First-principles data

compound & symmetry & case & functional & result \\
\hline
scandium aluminum oxide Sc9Al3O2 & P-3m1, trigonal & - & r2SCAN & formation enthalpy -1.18 eV per atom \\
Nb3Ge2 & P4/mbm & (111) surface & PBEsol & work function φ 4.52 eV \\
Au2In2TeSe3 & C2, monoclinic & - & HSE06 & calculated energy gap 1.28 eV \\
Hf2Sb3Te & Cm & - & r2SCAN & mean atomic volume 24.9 Å^3/atom \\